Formula, System, Method, Remark, Al···O separation of the attacked centre and the leaving atom [Å], r(Al_attacked–H_mol) for the molecule's attacking atom [Å], Internuclear distance r between the attacking and transferred H atoms of the molecule [Å], Internuclear distance r from the migrating H to the leaving-group O [Å]
Al₂SiO₅ with an amorphous structure, "reaction Al-O + H2 → Al-H + H-O of one molecule with one Al-O bond, at one 1.7 Å bond picked for a low transition state and for a low product, with the attacked Al bonded to 4 O, and the leaving O to 2 Al at an angle of 126° to the bond, in the product", r2SCAN+rVV10, a learned potential made the glass; the attacked bond doesn't fully break, 1.87, 1.80, 2.15, 0.98